Simulation summary

DFT (r2SCAN) predicts that Zn<sub>4</sub>S<sub>3</sub>Se [No. 38] has a computed width of the largest electronic gap close to E<sub>F</sub> of 2.297 eV and a computed HOMO-LUMO energy gap ΔE<sub>HL</sub> of 2.297 eV. PBE+D3(BJ) predicts that the (010) CdHg<sub>4</sub>ZnSe<sub>6</sub> surface [No. 8] (slab thickness = 6.4 Å) has a CBM depth below vacuum of 4.1 eV.